1. OH/H-terminated Si(100)-(2×1) (one of each per dimer, all OH on the same side of the dimer row), band of the Mo-Cl stretch of Cl bonded to Mo (mixed with the skeletal bend at Mo bonded to Cl and three O; one mode per cell) at the reacting site before the step O-H* + O-MoO2Cl* → (O)2MoO2* + HCl (earlier: MoO2Cl2 binds at O-H and loses Cl as HCl), 1.2 nm² surface cell: rev-vdW-DF2 (remark: not checked against measurements) infrared intensity I⊥ (per cell, field perpendicular to the surface plane) 22 km/mol
2. beta-Ga₂O₃, S–vacancy defect pair (SO–VO), charge +1, spin 1/2, on the O site with 3 Ga at a mean 1.91 Å and the O site with 3 Ga at a mean 1.91 Å, about C1 symmetry, nucleus: O with 3 Ga at 1.84 to 1.95 Å, 1.85 Å from the atom with the most spin: r²SCAN on HSE06 geometries (remark: this charge is never the stable one; in a test radical the isotropic part was over 25% off the all-electron value) isotropic hyperfine parameter a for ¹⁷O -31.6 MHz, ¹⁷O anisotropic HFCC A_aniso (A∥ = A_iso + 2A_aniso) -7.11 MHz
3. the reaction Co(iPr-dad)2* → Co(CH3CH(CH3)NCHCNCH(CH3)CH3)(iPr-dad)* + H* on Co/Si-terminated CoSi(100) precovered with 2.6 CH3 per nm², 1.56 nm² cell, iPr-dad: 1,4-diisopropyl-1,4-diazabutadiene: rev-vdW-DF2 (remark: this method missed its lab check on clean surfaces' barriers; the program warned about an electronic state) activation energy (Ea) relative to the adsorbed reactant state 0.70 eV
4. a Si vacancy near the interface of HfO2 on Si(001), 0.3 Å into the Si from interface 2, the lower (001) face of Si against HfO2, at a site bonded to 2 O + 2 Si, Fermi level at the VBM of Si, against Si: HSE06 (remark: one site in one model; not converged with the cell's size; not checked against measurements) ΔEf, charge state -3 5.96 eV
5. C in Fd-3m, Se on C's site next to a vacancy of C, in the lowest form on its migration path: r2SCAN (remark: depends on the cell's size; a rival form or path lies close; this method missed its lab check) V_rel (q = 0) 5.2 Å3
6. F_O-doped rutile-type GeO₂ (P42/mnm) at 1.04% O-site occupancy (7.5×10^20 cm^-3), neutral dopants in a periodic supercell, undoped r2SCAN lattice parameters, without SOC: r2SCAN (remark: the same calculation in HSE06 missed its lab check) EF − E_VBM 3.300 eV, optical band gap widening 0.999 eV, optical (conductivity) effective mass of electrons 0.415 m_0, ωp (unscreened) 1.58 eV
7. Si2 V1 in P6₂22, He at a vacancy trap on the V sublattice: r2SCAN (remark: not checked against measurements) base-10 logarithm of the number of vacancies per host atom needed to bind half of the helium atoms at 100 °C -50.9, base-10 logarithm of the number of vacancies per host atom needed to bind half of the helium atoms at 400 °C -28.1, base-10 logarithm of the number of vacancies per host atom needed to bind half of the helium atoms at 800 °C -17.5
8. CH₃CH(CH₃)NCC(a) → CH₃CH(CH₃)N(a) + C2(a), CoSi₂(110), Co/Si termination: rev-vdW-DF2 d(C–N) at the transition state for the bond being cleaved 1.92 Å, imaginary frequency of the transition state (magnitude, rigid slab) 405 cm^-1, transition-state net Bader charge of the adsorbate -2.71 e, zero-point vibrational energy correction to the forward reaction barrier -0.08 eV